Simulation summary

full-Heusler MgPd<sub>2</sub>Sb by HLE17 -> N(E) within ~0.4 eV of E<sub>F</sub> 0.293 states/eV per atom
MgTi2Rh3 [P4/mmm] by vdW-DF-cx -> N(E) within ~0.4 eV of E<sub>F</sub> 0.785 states/eV per atom
B11 TiAu by LDA -> N(E) within ~0.4 eV of E<sub>F</sub> 0.584 states/eV per atom
Al1 Fe1 Hf1 Pd1 [I-4m2], V<sub>Pd</sub><sup>0</sup>, calculated in a cell of 32 atoms by PBEsol -> N(E) within ~0.4 eV of E<sub>F</sub> 0.625 states/eV per atom, degree of spin polarisation around E<sub>F</sub> -5.90 %, total magnetization of the cell 0.732 Bohr magnetons, largest single-site spin moment (m<sub>max</sub>) 1.566 Bohr magnetons
Ru1 Si3 Sr1 [I4mm], Si<sub>Ru</sub><sup>0</sup>, calculated in a cell of 25 atoms by r2SCAN -> N(E) within ~0.4 eV of E<sub>F</sub> 0.374 states/eV per atom
F6 Na1 Rb2 Ru1 [Fm-3m], Cu<sub>i</sub><sup>0</sup>, calculated in a cell of 30 atoms by HSE06 (remark: doubtful: the smearing may have much effect on the result) -> N(E) within ~0.4 eV of E<sub>F</sub> 0.132 states/eV per atom, degree of spin polarisation around E<sub>F</sub> -31.75 %, total magnetization of the cell 1.526 Bohr magnetons, largest single-site spin moment (m<sub>max</sub>) 0.643 Bohr magnetons
Hf3Zr2TiN6 [P-3m1], P substituting for N (site 3 of 3), 1 in 24 by HSE06 -> N(E) within ~0.4 eV of E<sub>F</sub> 0.271 states/eV per atom
Fe5Co3 [R-3m], Ru substituting for Fe (next to 5 Co and 3 Fe), 1 in 20 by PBEsol -> N(E) within ~0.4 eV of E<sub>F</sub> 0.745 states/eV per atom, degree of spin polarisation around E<sub>F</sub> -33.36 %, total magnetization of the cell 71.72 Bohr magnetons, largest single-site spin moment (m<sub>max</sub>) 2.761 Bohr magnetons
Ba2 Cu1 Sn4 Zn3 [P-4m2], He<sub>i</sub><sup>0</sup>, calculated in a cell of 30 atoms by PBEsol -> N(E) within ~0.4 eV of E<sub>F</sub> 0.310 states/eV per atom
Hf3TiSe6Te2 [P2/m] by SCAN+rVV10 -> N(E) within ~0.4 eV of E<sub>F</sub> 0.277 states/eV per atom
Ga1 Pt1 Si1 [F-43m], V<sub>Ga</sub><sup>0</sup>, calculated in a cell of 48 atoms by r2SCAN+SOC (remark: doubtful) -> N(E) within ~0.4 eV of E<sub>F</sub> 0.368 states/eV per atom
LaYAuSi3 [Fmmm], Cu substituting for Au, 1 in 4 by HSE06 -> N(E) within ~0.4 eV of E<sub>F</sub> 0.278 states/eV per atom